Computed values

SCAN+rVV10 predicts that In3AlN3Sb (space group P3m1, #156) has an atomic volume of 18 A^3/atom.

GGA-PBEsol gives LaMnSbO6 (space group P312, #149) (under 9 GPa pressure) a lattice constant a of 5.062 Å, a unit-cell edge length c of 5.017 Å, a mass density of 6.138 g/cm^3, a mean nearest-neighbour (NN) spacing of 1.944 Å, a shortest Mn–X distance (X in the first shell) of 1.879 Å and a maximum first-shell bond length around manganese of 1.879 Å.

SevenNet-0 (machine-learned potential) predicts that ScPtCo2 (space group P4/mmm, #123) (remark: doubtful: it relaxed to a cell whose proportions differ from the given one's by over 8%) has an atomic volume of 14 A^3/atom.

SevenNet-l3i5 (machine-learned potential) predicts that Mn2Mo (space group C2/m, #12) (remark: without LO-TO splitting) has a highest Γ-point phonon frequency of 271 cm⁻¹.

GFN1-xTB (tight binding) gives Ti3MoN4 (space group R-3m) (+3% biaxial strain in the (0001) plane) a total energy per atom referenced to zero strain of 14.35 meV per atom and a mean in-plane stress σ∥ (positive = tensile) of 4.627 GPa.

GGA-PBEsol predicts that ordered Mg0.125Zn0.875O (space group Cm, #8) ((100) biaxial strain, ε = -1.6%) has an atomic volume of 12 A^3/atom.

GGA-PBEsol predicts that BaP2O6 (space group C2/c, #15) has a conduction-band effective mass of 0.52 m0.

GGA-PBEsol gives Zr8Cu2FeNi (space group P422, #89) (sheared by +5.4% between the [001] and [110] axes) a calculated VBM–CBM gap of 0.0 eV.

GGA-PBEsol predicts that TiCo6Al6 (space group Immm, #71) ((001) biaxial strain, ε = -1%) has a magnetic moment of 0.2 Bohr magnetons per atom.

optB88-vdW predicts that CaZnO2 (space group Pmmn, #59) has a direction-averaged hole mass mh (harmonic mean) of 0.890 m0.

SevenNet-l3i5 (machine-learned potential) gives Ru6CoAu (space group Pm-3) an atomic volume of 14 A^3/atom.

HSEsol predicts that a 2D slab of ordered PbS0.5Se0.5 (-1.6% equibiaxial in-plane strain) (remark: doubtful) has an electron affinity of 2.7 eV.

HSE06+D3(BJ) gives CdSe (space group Fm-3m, #225) a ΔE relative to the NiAs-type structure of -33.37 meV per atom.

r²SCAN predicts that Fe3Co4Ga (space group P4/mmm, #123) has a magnetic moment of 1.9 Bohr magnetons per atom.

PBE0 predicts that ZnGeO3 (space group R-3c, #167) has a calculated Eg (direct) of 4.546 eV.

GGA-PBEsol predicts that Zr2MgN (space group Cmcm, #63) has a lowest optical phonon frequency at Γ (imaginary shown as negative) of 64.22 cm⁻¹.

PBEsol+SOC predicts that U2Ir2Ga (space group P4/mbm, #127) has a magnetic moment of 0.1 Bohr magnetons per atom.

HSE predicts that Sr8Ir4CoPd3 (space group R3m, #160) has a magnetic moment of 0.1 Bohr magnetons per atom.

HSE06+D3 predicts that TiBr2Cl (space group Amm2) has a lattice constant a of 5.879 Å, a lattice parameter b of 11.44 Å, a unit-cell edge length c of 6.753 Å, a mass density of 3.556 g/cm^3, a mean nearest-neighbour (NN) spacing of 2.465 Å and a shortest Br–X distance (X in the first shell) of 2.503 Å.

r²SCAN gives BaMgZn2 (space group R3m, #160) (+1% strain applied along the [0001] axis) a lattice constant a of 4.495 Å, a unit-cell edge length c of 18.97 Å, a mass density of 4.387 g/cm^3, a mean nearest-neighbour (NN) spacing of 2.877 Å, a shortest Zn–X distance (X in the first shell) of 2.596 Å and a maximum first-shell bond length around zinc of 2.793 Å.

HSE predicts that FeAuSb4 (space group P2/m, #10) (remark: doubtful: it includes the strain energy of another functional's geometry) has an E_f of 0.1 eV atom⁻¹.

PBEsol+SOC gives CrCl2 (space group Cmc21) (remark: not the ground state) a maximum spin magnetic moment on a single atom of 3.659 Bohr magnetons and a magnitude of the largest atomic orbital magnetic moment of 0.019 Bohr magnetons. Measurements on CrCl2 (Pnnm) find an ordered moment of 3.68 μB (for Cr, 4.2 K).

r²SCAN gives Mn2Cr3AlS8 (space group R-3m, #166) an E_f of -1.2 eV atom⁻¹.

PET-OMat-S (machine-learned potential) gives MgMnPd6 (space group I4mm, #107) an E_f of -0.4 eV atom⁻¹.